r2SCAN+rVV10 run on B(NMe2)3 adsorbed on hydroxylated α-Al2O3(0001), with 15.3 bridging OH per nm², coverage 0.73 per nm², intact finished: surface deformation energy = 0.02 eV, adsorbate strain energy (distortion/interaction analysis) = 0.07 eV, interaction energy of adsorbate and substrate frozen in their adsorbed geometries = -0.85 eV, adsorption energy contribution from nonlocal vdW correlation = -0.55 eV
r2SCAN+rVV10 run on CF3 adsorbed on α-cristobalite SiO2(101) with 2.4 OSiMe3 and 2.4 OH per nm², coverage 0.61 per nm², intact (remark: one of several forms of this termination; at best metastable, as a reacted form is lower in r2SCAN+rVV10) finished: surface deformation energy = 0.01 eV, adsorbate strain energy (distortion/interaction analysis) = 0.00 eV, interaction energy of adsorbate and substrate frozen in their adsorbed geometries = -0.33 eV, adsorption energy contribution from nonlocal vdW correlation = -0.24 eV, ΔE_ZPE on adsorption = 0.02 eV, maximum adsorbate vibrational wavenumber (harmonic approximation) = 1221 cm-1
r2SCAN+rVV10 run on Zr(NMe2)4 adsorbed on hydroxylated monoclinic HfO2(-111), with 2.3 terminal OH, 2.3 bridging OH and 2.3 H2O per nm², undissociated, 0.76 molecules/nm² (remark: at best metastable, as a reacted form is lower in r2SCAN+rVV10) finished: surface deformation energy = 2.25 eV, adsorbate strain energy (distortion/interaction analysis) = 2.84 eV, interaction energy of adsorbate and substrate frozen in their adsorbed geometries = -6.86 eV, adsorption energy contribution from nonlocal vdW correlation = -1.13 eV
r2SCAN+rVV10 run on HNEtMe adsorbed on TiN(111), with a full layer of NH in the places of the next N, undissociated, 1.08 molecules/nm² (remark: an idealized termination) finished: surface deformation energy = 0.04 eV, adsorbate strain energy (distortion/interaction analysis) = 0.01 eV, interaction energy of adsorbate and substrate frozen in their adsorbed geometries = -0.53 eV, adsorption energy contribution from nonlocal vdW correlation = -0.31 eV
r2SCAN+rVV10 run on SiH3(NMe2) adsorbed on Si(111), with one H on each top Si atom, undissociated, 0.87 molecules/nm² finished: surface deformation energy = 0.00 eV, adsorbate strain energy (distortion/interaction analysis) = 0.00 eV, interaction energy of adsorbate and substrate frozen in their adsorbed geometries = -0.28 eV, adsorption energy contribution from nonlocal vdW correlation = -0.22 eV